With DD-RSH-CAM, we obtain for Sr₃Se₂Te (space group P-3m1) a calculated band gap of 2.99 eV.

Calculations on ordered CsYMg₀.₅Zn₀.₅Se₃ (space group Amm2) with vdW-DF3-opt2 yield a volume of 30.0 Å³/atom.